Simulation summary

RS-DDH+SOC predicts that silver lanthanum molybdate in I-4 has a calculated Eg of 4.43 eV.
DFT-PBEsol predicts that SrSiAs2 in I-42d (remark: without LO-TO splitting) has a top zone-centre optical mode of 401 cm-1.
DFT (LDA) predicts that Ni2InF8 in C2/m (using the Pd2InF8 cell parameters) has a net spin moment of 0.26 μB/atom.
DFT (r2SCAN) predicts that Mg3CdTeS3 in R3m (uniaxial strain ε = +0.5% along [11-20]) has a mean lateral strain ε_lat of -0.170 %.